Computed values

PBEsol predicts that the close-packed A-step edge (square microfacet) on the (111) face of nickel disilicide (unreconstructed fluorite lattice, single-height step modelled by a stepped (335) surface, terraces 12.1 Å across capped by a whole Si-Ni-Si triple layer, third most favourable edge in PBEsol with chemical potentials halfway between their limits, 4-coordinate Ni as the most undercoordinated atom, 1 Si atom missing per repeat compared with the bulk and terraces) has a lowering of the step energy by relaxation (per period) of 192 meV, a number of missing neighbours per period (within 2.80 Å, beyond the terraces') of 2.67, a step period of 3.81 Å and a step height of 3.11 Å.
PBEsol gives the surface step with line direction [011] on the (100) plane of copper (Fm-3m) (vicinal model: unreconstructed (3 -1 1), single-height steps, terrace width = 3.8 Å) a lowering of the step energy by relaxation (per period) of 28 meV, a number of missing neighbours per period (within 3.03 Å, beyond the terraces') of 1, a step period of 2.52 Å and a step height of 1.78 Å.